Simulation summary

- SrPO3F (P21/c), at 600 K: DFT-r2SCAN percent of heat-carrying phonon scattering due to four-phonon processes 16, percentage contribution of tunneling to thermal conductivity 32
- Cu3GeO2(PO4)2 (P21/m), temperature: 600 K: DFT-r2SCAN percent of heat-carrying phonon scattering due to four-phonon processes 25, percentage contribution of tunneling to thermal conductivity 39
- KLuP2O7 (P21/c), temperature: 300 K: DFT-r2SCAN percent of heat-carrying phonon scattering due to four-phonon processes 17, percentage contribution of tunneling to thermal conductivity 43
- BaSeO4 (I41/a), at 300 K: DFT-r2SCAN percent of heat-carrying phonon scattering due to four-phonon processes 13, percentage contribution of tunneling to thermal conductivity 16
- CdP2O6 (C2/c), temperature: 300 K: DFT-r2SCAN percent of heat-carrying phonon scattering due to four-phonon processes 23, percentage contribution of tunneling to thermal conductivity 36
- RbZn(HSeO3)2Br (P2/c), temperature: 300 K: DFT-r2SCAN percent of heat-carrying phonon scattering due to four-phonon processes 8, percentage contribution of tunneling to thermal conductivity 19
- Cs3VO(CO3)(O2)2 (Cm), temperature: 300 K: DFT-r2SCAN percent of heat-carrying phonon scattering due to four-phonon processes 15, percentage contribution of tunneling to thermal conductivity 22
- Fr2SrV4O12 (P4/mmm), temperature: 300 K: r2SCAN+U percent of heat-carrying phonon scattering due to four-phonon processes 14, percentage contribution of tunneling to thermal conductivity 20
- RbZr2(PO4)3 (R-3c), at 300 K: DFT-r2SCAN percent of heat-carrying phonon scattering due to four-phonon processes 10, percentage contribution of tunneling to thermal conductivity 36
- Rb2ScSi4O10F (I4/m), temperature: 300 K: DFT-r2SCAN percent of heat-carrying phonon scattering due to four-phonon processes 11, percentage contribution of tunneling to thermal conductivity 32
- Na2Ca3B5O8(SO4)2(OH)2Cl (C2/c), temperature: 300 K: DFT-r2SCAN percent of heat-carrying phonon scattering due to four-phonon processes 13, percentage contribution of tunneling to thermal conductivity 40
- Sc2MoO6 (P42/mnm), at 300 K: DFT-r2SCAN percent of heat-carrying phonon scattering due to four-phonon processes 14, percentage contribution of tunneling to thermal conductivity 18
- α-EuB2O4, temperature: 300 K: DFT-r2SCAN percent of heat-carrying phonon scattering due to four-phonon processes 12, percentage contribution of tunneling to thermal conductivity 4
- Ba(N3)Cl (P21/m), at 300 K: DFT-r2SCAN percent of heat-carrying phonon scattering due to four-phonon processes 6, percentage contribution of tunneling to thermal conductivity 8
- NiSO4·H2O (C2/c), temperature: 300 K: r2SCAN+U percent of heat-carrying phonon scattering due to four-phonon processes 12, percentage contribution of tunneling to thermal conductivity 5
- MgCN2 (I-42d), temperature: 300 K: DFT-r2SCAN percent of heat-carrying phonon scattering due to four-phonon processes 6, percentage contribution of tunneling to thermal conductivity 9
- AgNi(SO4)2 (P-1), temperature: 300 K: r2SCAN+U percent of heat-carrying phonon scattering due to four-phonon processes 19, percentage contribution of tunneling to thermal conductivity 30
- KBe2B3O7 (C2/c), temperature: 600 K: DFT-r2SCAN percent of heat-carrying phonon scattering due to four-phonon processes 21, percentage contribution of tunneling to thermal conductivity 29
- GeO2 (Ama2), at 600 K: DFT-r2SCAN percent of heat-carrying phonon scattering due to four-phonon processes 17, percentage contribution of tunneling to thermal conductivity 11
- NaLa(CO3)2 (Pmc21), temperature: 300 K: DFT-r2SCAN percent of heat-carrying phonon scattering due to four-phonon processes 11, percentage contribution of tunneling to thermal conductivity 17
- Sr2CoTaO6 (Fm-3m), temperature: 600 K: r2SCAN+U percent of heat-carrying phonon scattering due to four-phonon processes 24, percentage contribution of tunneling to thermal conductivity 21
- Gd(SO4)(OH) (P21/c), temperature: 300 K: DFT-r2SCAN percent of heat-carrying phonon scattering due to four-phonon processes 8, percentage contribution of tunneling to thermal conductivity 14
- CsCdP3O9 (Pnma), at 300 K: DFT-r2SCAN percent of heat-carrying phonon scattering due to four-phonon processes 7, percentage contribution of tunneling to thermal conductivity 34
- CaLaO(BO3) (Pnma), temperature: 300 K: DFT-r2SCAN percent of heat-carrying phonon scattering due to four-phonon processes 34, percentage contribution of tunneling to thermal conductivity 17
- LiH2PO3 (Pna21), at 300 K: DFT-r2SCAN percent of heat-carrying phonon scattering due to four-phonon processes 10, percentage contribution of tunneling to thermal conductivity 13
- Cs2NiFe(CN)6 (Fm-3m), temperature: 300 K: DFT-r2SCAN percent of heat-carrying phonon scattering due to four-phonon processes 16, percentage contribution of tunneling to thermal conductivity 15
- Mn(SO4)2 (C2/m), temperature: 300 K: r2SCAN+U+rVV10 percent of heat-carrying phonon scattering due to four-phonon processes 16, percentage contribution of tunneling to thermal conductivity 2
- BaNi(SO4)2 (C2/m), temperature: 300 K: r2SCAN+U percent of heat-carrying phonon scattering due to four-phonon processes 9, percentage contribution of tunneling to thermal conductivity 15
- Fe2SiO4 (R-3), temperature: 600 K: r2SCAN+U percent of heat-carrying phonon scattering due to four-phonon processes 8, percentage contribution of tunneling to thermal conductivity 16
- La(H2PO2)3 (P-1), at 300 K: DFT-r2SCAN percent of heat-carrying phonon scattering due to four-phonon processes 8, percentage contribution of tunneling to thermal conductivity 15
- CsZn2(BO3)Cl2 (R32), at 300 K: DFT-r2SCAN percent of heat-carrying phonon scattering due to four-phonon processes 18, percentage contribution of tunneling to thermal conductivity 16
- rhombohedral graphite (C) (R-3m), temperature: 300 K: r2SCAN+rVV10 percent of heat-carrying phonon scattering due to four-phonon processes 5